* InAlPBi (space group #160), biaxial ε_∥ = -4.5%, (0001) plane: r2SCAN D(E) averaged from about 0.2 eV below to about 0.2 eV above E_F 0.037 states/eV per atom
* Co3W3Ge2Si (space group #189): PBEsol cell volume per atom 12.9 Å³ per atom
* wurtzite InSb (space group P63mc): PBEsol compression modulus 43 GPa [experimental value: InSb (zincblende, F-43m): bulk modulus 47 GPa]
* Sc3InN4 (space group R-3m), -3% biaxial strain in the (0001) plane: PBEsol harmonic mean of the directional hole effective masses 0.387 m_0, mean biaxial stress (tension positive) -15.71 GPa